Within AM05, O₅Ta₂ (C2/m) (-1% biaxial strain parallel to (100)) is found to have an E_strain of 1.570 meV per atom and an average in-plane stress (tensile positive) of -1.400 GPa.
ordered Ga₀.₆Al₀.₄As₀.₂Sb₀.₈ (Imm2) (+1.5% uniaxial deformation along [010], cell otherwise fixed) was studied in PET-OMat-S (machine-learned potential), where its E_strain equals 1.814 meV per atom and its σ (uniaxial, tension positive) equals 1.335 GPa.
Al₄AsNP₂ (Pmm2) (+0.5% uniaxial deformation along [001]) was studied in GGA-PBEsol, where its E_strain equals 0.093 meV per atom and its σ (uniaxial, tension positive) equals 0.355 GPa.
ordered MgAs₀.₅P₃.₅ (P1) (+2% equibiaxial strain in (001), other strain components zero) was studied in r²SCAN, where its E_strain equals 6.665 meV per atom and its average in-plane stress (tensile positive) equals 2.527 GPa.
Within HSE, Zn4OTe3 (P-43m) (+3% biaxial strain in the (001) plane, other dimensions held) is found to have an E_strain of 16.48 meV per atom and an average in-plane stress (tensile positive) of 3.475 GPa.
Within GFN1-xTB (tight binding), ordered Sn₀.₂₅Ge₀.₇₅ (R-3m) (+2% uniaxial deformation along [11-20]) is found to have an E_strain of 2.151 meV per atom and a σ (uniaxial, tension positive) of 1.223 GPa.
Within DFT-LDA, CsF₆RbTe (P3) (+1% biaxial strain parallel to (0001)) is found to have an E_strain of 0.439 meV per atom and an average in-plane stress (tensile positive) of 0.372 GPa.
Within r²SCAN, Cd₂K₂OSe₂ (C2/m) (+3% biaxial strain parallel to (010)) is found to have an E_strain of 7.655 meV per atom and an average in-plane stress (tensile positive) of 1.558 GPa.
Within rSCAN, ordered CaS₀.₅Se₀.₅ (R-3m) (+1.5% equibiaxial strain in (0001), other strain components zero) is found to have an E_strain of 4.175 meV per atom and an average in-plane stress (tensile positive) of 1.853 GPa.
Within SCAN+rVV10, CdSeTe₂Zn₂ (P2) (+2.4% uniaxial deformation along [010], cell otherwise fixed) is found to have an E_strain of 3.823 meV per atom and a σ (uniaxial, tension positive) of 2.162 GPa.
BiMgO₃ (R-3) (+1% biaxial strain parallel to (10-10)) was studied in BEEF-vdW, where its E_strain equals 1.616 meV per atom and its average in-plane stress (tensile positive) equals 2.056 GPa.
Ca2V2O7 (P-1) (-1% biaxial strain in the (001) plane) was studied in SevenNet-l3i5 (machine-learned potential), where its E_strain equals 1.291 meV per atom and its average in-plane stress (tensile positive) equals -1.504 GPa.